First-principles data

We ran revTPSS on V4C3 (space group Cmmm) and found that its crystal density is 5.81 g cm⁻³ and its electronic density of states at the Fermi level N(EF) is 0.62 per eV per atom. When rhodium diarsenide (space group P2₁/c, monoclinic) is calculated with vdW-DF-cx, the crystal density is 8.10 g cm⁻³ and the decomposition energy ΔEd (compound minus competing phases) is -71 meV/atom. In the lab, RhAs2 (P21/c) shows a density of 8.127 g/cm³ (arsenopyrite, 298 K). We ran DFT (r2SCAN) on Ni₇Pr₂P₄ (space group Pmn2₁, orthorhombic) and found that its crystal density is 7.39 g cm⁻³, its decomposition energy ΔEd (compound minus competing phases) is 1 meV/atom and its electronic density of states at the Fermi level N(EF) is 0.53 per eV per atom. We ran DFT (r2SCAN) on Co6Al19 (space group C2/m) and found that its crystal density is 4.06 g cm⁻³, its decomposition energy ΔEd (compound minus competing phases) is 9 meV/atom, its atomization energy per atom is 4.21 eV per atom and its electronic density of states at the Fermi level N(EF) is 0.27 per eV per atom. We ran DFT (r2SCAN) on Mg₆Ce₂Si₃ (space group P6̄2m, hexagonal) and found that its crystal density is 3.39 g cm⁻³, its decomposition energy ΔEd (compound minus competing phases) is 45 meV/atom, its atomization energy per atom is 3.25 eV per atom and its electronic density of states at the Fermi level N(EF) is 0.17 per eV per atom. When Zr₂Ag₃F₁₄ (space group P1̄, triclinic) is calculated with DFT (r2SCAN), the crystal density is 4.53 g cm⁻³, the decomposition energy ΔEd (compound minus competing phases) is 25 meV/atom and the atomization energy per atom is 4.43 eV per atom. When IrLi₄O₄ (space group I4/m, tetragonal) is calculated with DFT (r2SCAN), the crystal density is 5.03 g cm⁻³, the decomposition energy ΔEd (compound minus competing phases) is 24 meV/atom and the atomization energy per atom is 4.44 eV per atom. We ran DFT (r2SCAN) on Zr3Cd3O (space group Fd-3m) and found that its crystal density is 8.08 g cm⁻³, its decomposition energy ΔEd (compound minus competing phases) is 45 meV/atom, its atomization energy per atom is 4.19 eV per atom and its electronic density of states at the Fermi level N(EF) is 0.55 per eV per atom. We ran DFT (r2SCAN) on lithium pyrosilicate (space group P4̄2₁m, tetragonal) and found that its crystal density is 2.43 g cm⁻³, its decomposition energy ΔEd (compound minus competing phases) is 16 meV/atom and its atomization energy per atom is 5.17 eV per atom. When Sn₂Ti₅C₃ (space group R3̄m, rhombohedral) is calculated with r2SCAN+rVV10, the crystal density is 6.17 g cm⁻³, the decomposition energy ΔEd (compound minus competing phases) is -1 meV/atom, the atomization energy per atom is 6.36 eV per atom and the electronic density of states at the Fermi level N(EF) is 0.33 per eV per atom. When Ti₃C₂P (space group P6₃/mmc, hexagonal) is calculated with DFT (r2SCAN), the crystal density is 4.68 g cm⁻³, the decomposition energy ΔEd (compound minus competing phases) is 1 meV/atom, the atomization energy per atom is 6.53 eV per atom and the electronic density of states at the Fermi level N(EF) is 0.38 per eV per atom. When Pt₂MnTa (space group P4/mmm, tetragonal) is calculated with DFT (r2SCAN), the crystal density is 16.81 g cm⁻³, the decomposition energy ΔEd (compound minus competing phases) is 4 meV/atom, the atomization energy per atom is 6.36 eV per atom and the electronic density of states at the Fermi level N(EF) is 0.26 per eV per atom. We ran r2SCAN+rVV10 on RbLi2AsSe4 (space group I-42m) and found that its crystal density is 3.86 g cm⁻³, its decomposition energy ΔEd (compound minus competing phases) is 9 meV/atom and its atomization energy per atom is 3.13 eV per atom. When Ni2GaS3 (space group Cc) is calculated with DFT (r2SCAN), the crystal density is 4.43 g cm⁻³, the decomposition energy ΔEd (compound minus competing phases) is 48 meV/atom, the atomization energy per atom is 4.07 eV per atom and the electronic density of states at the Fermi level N(EF) is 0.09 per eV per atom. We ran r2SCAN+rVV10 on Ge7Si9 (space group P1) and found that its crystal density is 3.75 g cm⁻³, its decomposition energy ΔEd (compound minus competing phases) is 7 meV/atom and its atomization energy per atom is 4.48 eV per atom. When Zn₂Pr₂I (space group P6̄m2, hexagonal) is calculated with DFT (r2SCAN), the crystal density is 6.45 g cm⁻³, the decomposition energy ΔEd (compound minus competing phases) is -27 meV/atom and the electronic density of states at the Fermi level N(EF) is 0.60 per eV per atom. We ran DFT (r2SCAN) on Pt₅Co (space group Cmmm, orthorhombic) and found that its crystal density is 19.38 g cm⁻³, its decomposition energy ΔEd (compound minus competing phases) is -6 meV/atom, its atomization energy per atom is 5.63 eV per atom and its electronic density of states at the Fermi level N(EF) is 0.97 per eV per atom. We ran r2SCAN+rVV10 on CdNa₂S₂ (space group Ibam, orthorhombic) and found that its crystal density is 3.22 g cm⁻³, its decomposition energy ΔEd (compound minus competing phases) is 48 meV/atom and its atomization energy per atom is 3.01 eV per atom. We ran DFT (r2SCAN) on TmVO3 (space group Pnma) and found that its crystal density is 8.16 g cm⁻³ and its decomposition energy ΔEd (compound minus competing phases) is -26 meV/atom. We ran DFT (r2SCAN) on GaPt₂Sr₂ (space group C2/c, monoclinic) and found that its crystal density is 8.98 g cm⁻³, its decomposition energy ΔEd (compound minus competing phases) is -17 meV/atom, its atomization energy per atom is 4.50 eV per atom and its electronic density of states at the Fermi level N(EF) is 0.24 per eV per atom. We ran DFT (r2SCAN) on Sn₃Ag₃Ge₂P₆ (space group I4̄3m, cubic) and found that its crystal density is 5.37 g cm⁻³, its decomposition energy ΔEd (compound minus competing phases) is 57 meV/atom and its atomization energy per atom is 3.33 eV per atom. When NaLaTiO4 (space group P4/nmm) (no spin) is calculated with DFT (r2SCAN), the crystal density is 4.91 g cm⁻³ and the atomization energy per atom is 6.25 eV per atom. When Ir₃LaB₂ (space group P6/mmm, hexagonal) is calculated with DFT (r2SCAN), the crystal density is 14.69 g cm⁻³, the decomposition energy ΔEd (compound minus competing phases) is 41 meV/atom, the atomization energy per atom is 6.99 eV per atom and the electronic density of states at the Fermi level N(EF) is 0.31 per eV per atom. We ran r2SCAN+rVV10 on Ho₃Te₂Se₂ (space group C2/m, monoclinic) and found that its crystal density is 7.57 g cm⁻³, its decomposition energy ΔEd (compound minus competing phases) is 7 meV/atom and its electronic density of states at the Fermi level N(EF) is 0.26 per eV per atom. When PbSm₂O (space group P4/nmm, tetragonal) is calculated with DFT (r2SCAN), the crystal density is 9.04 g cm⁻³, the decomposition energy ΔEd (compound minus competing phases) is -6 meV/atom and the electronic density of states at the Fermi level N(EF) is 0.23 per eV per atom. We ran r2SCAN+rVV10 on Hg₇As₄Br₆ (space group Pa3̄, cubic) (no spin) and found that its crystal density is 7.58 g cm⁻³ and its atomization energy per atom is 1.92 eV per atom. We ran r2SCAN+rVV10 on RhSrSb (space group Pnma, orthorhombic) and found that its crystal density is 7.41 g cm⁻³, its decomposition energy ΔEd (compound minus competing phases) is 41 meV/atom, its atomization energy per atom is 4.34 eV per atom and its electronic density of states at the Fermi level N(EF) is 0.59 per eV per atom. When Cs₂ZnOsC₆N₆ (space group Fm3̄m, cubic) is calculated with DFT (r2SCAN), the crystal density is 3.76 g cm⁻³, the decomposition energy ΔEd (compound minus competing phases) is -42 meV/atom and the atomization energy per atom is 5.60 eV per atom. We ran r2SCAN+rVV10 on Au₃K₃I₈ (space group C2/c, monoclinic) and found that its crystal density is 5.49 g cm⁻³, its decomposition energy ΔEd (compound minus competing phases) is 10 meV/atom and its atomization energy per atom is 2.61 eV per atom. When Ga₄La₂O₉ (space group Pbam, orthorhombic) is calculated with r2SCAN+rVV10, the crystal density is 5.95 g cm⁻³, the decomposition energy ΔEd (compound minus competing phases) is 114 meV/atom and the atomization energy per atom is 5.71 eV per atom. We ran DFT (r2SCAN) on Bi₃Sc₄Te (space group Cmmm, orthorhombic) and found that its crystal density is 7.25 g cm⁻³, its decomposition energy ΔEd (compound minus competing phases) is 17 meV/atom, its atomization energy per atom is 4.11 eV per atom and its electronic density of states at the Fermi level N(EF) is 0.32 per eV per atom. We ran DFT (r2SCAN) on AlFe₃Y₂ (space group R3̄m, rhombohedral) and found that its crystal density is 5.89 g cm⁻³, its decomposition energy ΔEd (compound minus competing phases) is 55 meV/atom, its atomization energy per atom is 4.42 eV per atom and its electronic density of states at the Fermi level N(EF) is 0.69 per eV per atom.